DFT results

Nb2W2S5TeSe2 (space group Pm)
functional: r2SCAN+D3(BJ)
mixing energy relative to Nb2W2S5Se3 and Nb2W2S5Te3 in the Pm structure: -1.182 meV atom⁻¹